Formula	Symmetry	Case	Functional	Interstitial hydrogen's donor level below the conduction-band bottom [eV]	Defect's acceptor level, above the valence-band top [eV]	Defect's deepest level, from the nearer band edge [eV]
GaAlS3	Cc	interstitial H	r2SCAN, against HSE06's band edges	1.28	2.12	1.28
TaO(PO4) (tantalum oxide phosphate)	C2/c, No. 15	H interstitial defect	r2SCAN, against HSE06's band edges	0.55	5.22	0.55